Simulation summary

Ta-W-Mo compound TaWMo$_{14}$ (P4/mmm, no. 123), niobium incorporated on the molybdenum sublattice (NbMo) (site 3 of 5), site fraction 1/28
functional: r2SCAN
ΔE$_{sub}$: -0.41 eV

β-HgS, zirconium incorporated on the mercury sublattice (ZrHg), site fraction 1/16
functional: r2SCAN
ΔE$_{sub}$: -2.43 eV

scandium iridium oxide (Sc$_2$IrO$_6$) (P4$_2$/mnm, no. 136), strontium incorporated on the scandium sublattice (SrSc), site fraction 1/8
functional: r²SCAN+SOC
remark: doubtful: it includes the strain energy of another functional's geometry
ΔE$_{sub}$: 4.42 eV

RuSi$_4$P$_4$ (P1, no. 1), lead incorporated on the silicon sublattice (PbSi) (site 2 of 4), site fraction 1/16
functional: r²SCAN+rVV10
ΔE$_{sub}$: 1.76 eV

Cu$_2$CdSnS$_2$Se$_2$ (Fmm2, no. 42), arsenic incorporated on the selenium sublattice (AsSe), site fraction 1/8
functional: r²SCAN+D3(BJ)
ΔE$_{sub}$: 1.13 eV

Ti-Ag compound Ti$_2$Ag (I4/mmm, no. 139), antimony incorporated on the titanium sublattice (SbTi), site fraction 1/18
functional: MACE-MPA-0 (machine-learned potential)
ΔE$_{sub}$: -0.25 eV

CaSiO$_3$-walstromite, copper incorporated on the calcium sublattice (CuCa) (site 3 of 3), site fraction 1/6
functional: r2SCAN
ΔE$_{sub}$: 6.83 eV

strontium titanium tantalum oxide (Sr$_2$TiTaO$_6$) (Fm$\bar{3}$m, no. 225), scandium incorporated on the strontium sublattice (ScSr), site fraction 1/8
functional: PET-OMAD-S (machine-learned potential)
remark: doubtful: the cell's symmetry or starting geometry may have kept it from a lower structure
ΔE$_{sub}$: 3.05 eV

Au6Si (P4/mmm), Cu substituting for Au (site 2 of 3), 1 in 24
functional: PBEsol
ΔE$_{sub}$: -0.01 eV

CuAlSeTe (I2$_1$2$_1$2$_1$, no. 24), antimony incorporated on the selenium sublattice (SbSe), site fraction 1/8
functional: PBEsol
ΔE$_{sub}$: 1.74 eV

CaSnO3 (R-3), Ag substituting for Ca, 1 in 8
functional: PBEsol
ΔE$_{sub}$: 7.13 eV

Cd$_3$Zn$_3$Se$_5$Te (P3m1, no. 156), chlorine incorporated on the selenium sublattice (ClSe) (site 2 of 5), site fraction 1/15
functional: PBEsol
ΔE$_{sub}$: 0.79 eV

B11 TiAu (P4/nmm, no. 129), hafnium incorporated on the gold sublattice (HfAu), site fraction 1/16
functional: PBEsol
ΔE$_{sub}$: 1.43 eV

RbCuC2 (P42/mmc), Ba substituting for Rb, 1 in 8
functional: r2SCAN
ΔE$_{sub}$: -0.84 eV

barium tin oxide (Ba$_4$Sn$_3$O$_{10}$) (I4/mmm, no. 139), tantalum incorporated on the tin sublattice (TaSn) (site 2 of 2), site fraction 1/6
functional: r²SCAN+rVV10
remark: doubtful: it includes the strain energy of another functional's geometry
ΔE$_{sub}$: -3.37 eV

CuCNS (P63mc), Te substituting for S, 1 in 8
functional: PBEsol
ΔE$_{sub}$: 1.18 eV